Computed values

When GeSi2O6 (C2) is calculated with PBE, the theoretical minimum direct energy gap is 4.963 eV.